Calculated properties

* monoclinic Bi2GaS4I [C2/m], lattice parameters set to Bi2InS4I values: r2SCAN theoretical band gap 1.3 eV
* cubic GeC2N4 [Pn-3m]: LAK theoretical band gap 4.7 eV
* tetragonal Sc2FeZn4Ge2 [I4/mmm], AFM, alternating (001) planes: r2SCAN theoretical band gap 0.0 eV
* trigonal Pb3SrTa2O9 [P-3m1], lattice parameters set to Ba3SrTa2O9 values: PBEsol theoretical band gap 2.4 eV